crystal & space group & system & theory & remark & result \\
\hline
ordered Hf$_{0.5}$Ti$_{0.5}$Se$_{2}$ & Pc & - & DFT-PBE & - & hole conductivity effective mass (directional harmonic mean) 0.334 mₑ \\
Ga$_{2}$SrP$_{2}$ & P6$_{3}$/mmc & - & DFT-PBE & doubtful: the gap is so narrow that the bands may be inverted & hole conductivity effective mass (directional harmonic mean) 0.101 mₑ \\
AlB$_{3}$N$_{2}$P$_{2}$ & Pmm2 & - & PBE+D3(BJ) & - & hole conductivity effective mass (directional harmonic mean) 0.350 mₑ \\
ordered Sn$_{0.5}$Ge$_{0.5}$O & Cmc2$_{1}$ & external pressure of 4.5 GPa & optB88-vdW & - & hole conductivity effective mass (directional harmonic mean) 1.395 mₑ \\
MoO$_{3}$ (molybdic anhydride) & - & 2D form, strained +0.75% along both in-plane axes & PBE+SOC & - & hole conductivity effective mass (directional harmonic mean) 1.193 mₑ \\
Al$_{2}$LuLaO$_{6}$ & P4/nbm & - & DFT-PBEsol & - & hole conductivity effective mass (directional harmonic mean) 1.127 mₑ \\
VTa$_{3}$O$_{10}$ & Pm & (001) biaxial strain, ε$_{∥}$ = +3.6%, ε$_{⊥}$ = 0 & vdW-DF-cx & doubtful & hole conductivity effective mass (directional harmonic mean) 2.963 mₑ \\
cubic rubidium tribromoplumbate & - & - & DFT-PBEsol & - & hole conductivity effective mass (directional harmonic mean) 0.125 mₑ \\
YSc2In2N5 & R-3m & -2% uniaxial strain along [1-100] & DFT-PBEsol & - & hole conductivity effective mass (directional harmonic mean) 0.421 mₑ; strain-induced change in total energy 5.025 meV atom⁻¹; uniaxial stress (tension positive) -6.358 GPa \\
Mo4S3Se4Te & Pm & - & DFT (LDA) & - & hole conductivity effective mass (directional harmonic mean) 0.878 mₑ \\
Zn$_{2}$HgCdS$_{4}$ & Cm & under biaxial strain of -2.4% in the (010) plane & DFT (r2SCAN) & - & hole conductivity effective mass (directional harmonic mean) 0.412 mₑ; strain-induced change in total energy 8.593 meV atom⁻¹; mean biaxial stress (tension positive) -2.400 GPa \\
KBr$_{2}$Cl & P4/mmm & - & DFT-PBEsol & doubtful & hole conductivity effective mass (directional harmonic mean) 2.043 mₑ \\
TiPbSr$_{2}$O$_{6}$ & I4/m & - & rSCAN & doubtful & hole conductivity effective mass (directional harmonic mean) 2.318 mₑ \\
LaCd$_{2}$SbO$_{6}$ & R$\bar{3}$ & - & DFT-PBEsol & - & hole conductivity effective mass (directional harmonic mean) 1.433 mₑ \\
Zr$_{2}$PbSrO$_{6}$ & I$\bar{4}$2m & - & revTPSS & doubtful & hole conductivity effective mass (directional harmonic mean) 1.710 mₑ \\
ordered In$_{0.8}$Al$_{0.2}$P & R3m & ε_[0001] = -2%, uniaxial & vdW-DF-cx & - & hole conductivity effective mass (directional harmonic mean) 0.201 mₑ \\
GaB$_{4}$P$_{5}$ & Cm & shear strain of +3.6% between the [001] and [010] directions & DFT-PBE & - & hole conductivity effective mass (directional harmonic mean) 0.315 mₑ; strain-induced change in total energy 5.881 meV atom⁻¹; shear stress 3.946 GPa \\
LaSb5O12 & R-3m & +1.5% biaxial strain in the (0001) plane & DFT-PBEsol & doubtful & hole conductivity effective mass (directional harmonic mean) 1.984 mₑ \\
Ba3AlPO7 & P63mc & - & TPSS & - & hole conductivity effective mass (directional harmonic mean) 1.371 mₑ \\
Sn4S5Se3 & Cm & - & PBEsol+D3 & doubtful & hole conductivity effective mass (directional harmonic mean) 0.550 mₑ \\
anatase-type tin(IV) oxide & - & with the lattice vectors of ZrO$_{2}$ & DFT-PBEsol & doubtful & hole conductivity effective mass (directional harmonic mean) 5.089 mₑ \\
Zn$_{3}$Mg$_{4}$O$_{7}$ & R3m & external pressure of 2 GPa & DFT-PBE & - & hole conductivity effective mass (directional harmonic mean) 1.228 mₑ \\
AuInCl4 & R-3m & - & PBE+D3(BJ) & - & hole conductivity effective mass (directional harmonic mean) 2.053 mₑ \\
BeS$_{2}$ & Cccm & (001) biaxial strain, ε$_{∥}$ = +4.5%, ε$_{⊥}$ = 0 & DFT-PBEsol & - & hole conductivity effective mass (directional harmonic mean) 0.242 mₑ; strain-induced change in total energy 31.08 meV atom⁻¹; mean biaxial stress (tension positive) 4.941 GPa \\
ordered MoSe$_{0.25}$Te$_{1.75}$ & P3m1 & under biaxial strain of +1% in the (0001) plane & rev-vdW-DF2 & - & hole conductivity effective mass (directional harmonic mean) 1.320 mₑ; strain-induced change in total energy 2.239 meV atom⁻¹; mean biaxial stress (tension positive) 1.514 GPa \\
cubic trilithium bismuthide & - & under biaxial strain of +1.2% in the (001) plane & DFT-PBE & - & hole conductivity effective mass (directional harmonic mean) 0.216 mₑ; strain-induced change in total energy 0.595 meV atom⁻¹; mean biaxial stress (tension positive) 0.403 GPa \\
CdHgBe3Se5 & Imm2 & +1.2% uniaxial strain along [100] & vdW-DF2 & - & hole conductivity effective mass (directional harmonic mean) 0.320 mₑ \\
TiHfZr$_{2}$O$_{8}$ & P1 & (100) biaxial strain, ε$_{∥}$ = +1%, ε$_{⊥}$ = 0 & DFT (LDA) & - & hole conductivity effective mass (directional harmonic mean) 2.626 mₑ; strain-induced change in total energy 2.871 meV atom⁻¹; mean biaxial stress (tension positive) 4.645 GPa \\
In$_{2}$Cd$_{2}$O$_{5}$ & P$\bar{3}$m1 & - & PBE+D3(BJ) & - & hole conductivity effective mass (directional harmonic mean) 1.635 mₑ \\
ScGaN2 & P3m1 & - & DFT (LDA) & - & hole conductivity effective mass (directional harmonic mean) 2.213 mₑ \\
ordered Zr$_{0.75}$Ti$_{0.25}$O$_{2}$ & Amm2 & - & DFT (r2SCAN) & doubtful & hole conductivity effective mass (directional harmonic mean) 1.698 mₑ \\
polar orthorhombic zirconium(IV) oxide & - & under biaxial strain of +1% in the (100) plane & DFT-PBEsol & - & hole conductivity effective mass (directional harmonic mean) 1.808 mₑ; strain-induced change in total energy 2.847 meV atom⁻¹; mean biaxial stress (tension positive) 4.046 GPa \\